First-principles data

1. GaNi2Y in #194, (11-20) surface plane, film thickness 10.2 Å: PBEsol workfunction 4.07 eV
2. Ge3Y5 in #69: r2SCAN density of electronic states g(E) within roughly 0.4 eV on either side of the Fermi level 0.879 states/eV per atom
3. CoH6K2Mg in #147, neutral K-site vacancy (V_{K}), relative to the pure elements, supercell of 30 atoms: rev-vdW-DF2 (remark: doubtful: it includes the strain energy of another functional's geometry) formation enthalpy 0.65 eV
4. Ge2MgRu2 in #139, Mn-on-Ru substitution (Mn_{Ru}), 1 of 10 replaced: r2SCAN a-axis length 4.181 Å, c lattice constant 9.733 Å, ⟨d_NN⟩ (dopant site, 4-fold coordination) 2.508 Å, volume change per atom 0.450 %